DFT results

Crystal & Space group & Theory & Result \\
\hline
AlZnCu & #11 & r2SCAN & average atomic basin volume of copper from Bader analysis 15.5 Å3; average atomic basin volume of zinc from Bader analysis 14.7 Å3; average atomic basin volume of aluminum from Bader analysis 9.9 Å3 \\
Zn$_{2}$PtMn & #225 & r2SCAN & electronic DOS at the Fermi energy 0.30 per eV per atom \\
Al$_{7}$ZnCa$_{2}$ & #115 & r2SCAN & Drude plasma energy ħΩ_p 4.28 eV; root-mean-square Fermi velocity 8.07 ×10⁵ m/s; interconnect figure of merit ρλ 23.4 ×10⁻¹⁶ Ω m²; smallest intraband plasma frequency 2.14 eV; largest principal plasma frequency 5.01 eV; ρλ along the most favorable axis 17.4 ×10⁻¹⁶ Ω m² \\
HfSr$_{2}$Cl$_{8}$ & #12 & r2SCAN+rVV10 shifted to the HSE06 gap & n$_{∞}$ 1.76; electronic part of the relative permittivity (ε$_{el}$) 3.10; refractive index n (λ = 589 nm) 1.79; long-wavelength refractive-index anisotropy 0.043; refractive-index anisotropy at 589 nm 0.046; Abbe coefficient 34 \\